formula	space group	case	lab value	theory	remark	result
rhombohedral barium manganate(V) (Ba₃Mn₂O₈)	R3̄m	(0001) facet	-	r²SCAN	-	surface energy 0.50 J/m2
orthorhombic Cs₃In₂Sb₂ (cesium indium antimonide)	Immm	-	-	r²SCAN+rVV10, from the optical spectrum	-	plasma energy of the free electrons 1.42 eV
La2MgPtO6	P21/c	temperature: 900, carriers: electrons, doping: 19	-	r²SCAN	-	mobility of electrons at 900 K by AMSET along the second-best axis 0.0 cm²/(V s); share of polar phonons in the pure crystal's scattering of electrons at 900 K 94 %; rate at which polar phonons scatter electrons in the pure crystal at 900 K 1111.2 per ps; mobility with 10¹⁹ electrons per cm³ at 900 K by AMSET 0.0 cm²/(V s); conductivity with 10¹⁹ electrons per cm³ at 900 K by AMSET 1 S/cm; peak power factor with electrons at 900 K by AMSET along the best axis 2.7 μW/(cm K²)
MgCd2Te3	Cc	-	-	r²SCAN+rVV10	-	lattice thermal conductivity along a at 300 K by the Boltzmann equation in r2SCAN 3.57 W/(m K); lattice thermal conductivity along b at 300 K by the Boltzmann equation in r2SCAN 3.35 W/(m K); lattice thermal conductivity along c at 300 K by the Boltzmann equation in r2SCAN 3.71 W/(m K); free path beyond which half of the heat is carried at 300 K by the Boltzmann equation in r2SCAN 154.4 nm; mean lattice thermal conductivity with one isotope of each element at 300 K by the Boltzmann equation in r2SCAN 3.52 W/(m K); share of the heat-carrying phonons' scattering that is by four-phonon collisions at 300 K by the Boltzmann equation in r2SCAN 24.0 %
rhombohedral Ca₃SnTe₄ (calcium tin telluride)	R3̄m	-	-	HSE06	-	calculated band gap 1.92 eV
orthorhombic Y₃AuO (yttrium gold oxide)	Pnma	(120) facet	-	r²SCAN+rVV10	-	surface energy 1.46 J/m2
orthorhombic hafnium silicate (HfSiO₄)	Cmmm	-	-	r²SCAN	-	bulk modulus 266 GPa
Hf3GeN2	P63/mmc	-	-	r²SCAN	-	bulk modulus 207 GPa
Ba2Sc2O5	Ima2	-	-	r²SCAN with independent particles and HSE06's gap, at long wavelengths	-	long-wave birefringence by independent particles 0.021; long-wave refractive index by independent particles 1.94
cubic Y₁₂Ni₆Pb intermetallic	Im3̄	(211) facet	-	r²SCAN	-	surface energy 1.16 J/m2
hexagonal scandium selenite (Sc₂(SeO₃)₃)	P6₃/m	-	-	DD-r²SCANH with spin-orbit coupling	-	excess of the least direct gap over the band gap by DD-r2SCANH 0.11 eV
cubic ordered Mg₀.₇₅Hg₀.₂₅Te	P4̄3m	-	-	G0W0 from r²SCAN	-	calculated band gap by G0W0 to which the spectrum is moved 2.49 eV; calculated band gap by G0W0 2.49 eV
monoclinic AsBePSn	Cc	-	-	harmonic phonons in HSE06 (as a correction to r²SCAN's)	-	root-mean-square displacement of Sn along one axis at 298 K by HSE06 0.083 Å; mean frequency of Sn's vibrations by HSE06 144 cm⁻¹
trigonal SrMg₂F₆ (strontium magnesium fluoride)	P3̄1m	temperature: 300	-	Boltzmann equation in the hybrid HSE06	-	mean lattice thermal conductivity at 300 K by the Boltzmann equation in HSE06 5.67 W/(m K); lattice thermal conductivity in its worst direction at 300 K by the Boltzmann equation in HSE06 4.46 W/(m K); ratio of the best direction's lattice thermal conductivity to the worst's at 300 K by the Boltzmann equation in HSE06 1.41; mean width of the phonons, as a share of their frequency, at 300 K by the Boltzmann equation in HSE06 2.20 %; share of the lattice thermal conductivity that is tunnelling between modes at 300 K by the Boltzmann equation in HSE06 7.00 %
CuAlTeS	Cc	temperature: 600, bands: hse06, doping: 19	-	Boltzmann transport with scattering in proportion to the density of states (r²SCAN's bands fitted to HSE06's, with spin-orbit coupling)	-	Seebeck coefficient with 10¹⁹ electrons per cm³ at 600 K, with scattering in proportion to the density of states -339 μV/K; Seebeck coefficient with 10¹⁹ holes per cm³ at 600 K, with scattering in proportion to the density of states 270 μV/K
Cd4ZnTe5	I-4	-	-	r²SCAN+rVV10	-	volume 33.2 Å³/atom
rhodonite (manganese metasilicate)	-	-	-	r²SCAN+U	without LO-TO splitting	highest zone-center phonon 1130 cm-1
monoclinic CsS₃SiTl	C2/m	-	-	r²SCAN+rVV10, without spin-orbit coupling, over all directions	-	electron effective mass 1.18 m_e
YInO3	P63cm	-	static permittivity 10 (hexagonal, 298 K, impedance analysis)	r²SCAN	-	static dielectric constant 12.6
tetragonal NaGaTe₂ (sodium gallium telluride)	I4̄2d	-	-	r²SCAN	-	formation energy -0.72 eV/atom
tetragonal PrNi₂Sn₂ intermetallic	I4/mmm	-	-	r²SCAN	-	density 8.07 g/cm³; energy above competing phases 45 meV/atom; states at Fermi level 0.68 per eV per atom
PrY3S6	P21/m	(30-1) surface	-	r²SCAN+rVV10	4f levels left out	ionization potential 6.29 eV
MgInBr3	Pnma	-	-	G0W0 from r²SCAN	-	electrons' onset of fast impact ionisation by G0W0 7.75 eV; calculated band gap by G0W0, as the ionisation rates use it 3.44 eV; lifetime of electrons 15 eV above the conduction bottom by G0W0 0.87 fs
orthorhombic B₂C₆Ca	Cmmm	-	-	r²SCAN	-	magnetic moment 0.00 μB/atom